Ge2SiC (space group Pmm2), -2% axial strain in the [010] direction; GGA-PBE; unit-cell edge length a: 3.212 Å; cell length b: 3.734 Å; lattice parameter c: 5.395 Å; calculated density: 4.757 g/cm3; mean nearest-neighbor separation: 2.073 Å; shortest Ge–X distance (X in the first shell): 2.105 Å